When Nb₉AlB₁₇ (C2/m) (dopants close together) is calculated with r2SCAN meta-GGA, the shortest Al···Al pair distance d_min is 2.185 Å.